DFT results

At the DFT-PBE level, TiAlN2 [P4/mmm] shows a density of states within about 0.2 eV of the Fermi level of 0.256 states/eV per atom and a mean Fermi velocity of 6.636 10⁵ m/s.
When Fe3O4 (Fd-3m) is measured, the saturation moment per atom is 0.6 μB (0 K). According to DFT (r2SCAN), magnetite (Fe3O4) [Fd-3m] has a net magnetic moment of 0.57 μB/atom.
At the DFT-PBEsol level, MgKCsSe2 [P-4m2] shows a static dielectric constant of 8.7.
According to DFT-PBE, Ir4GaLiO8 [F-43m] has a formation energy of -0.74 eV/atom.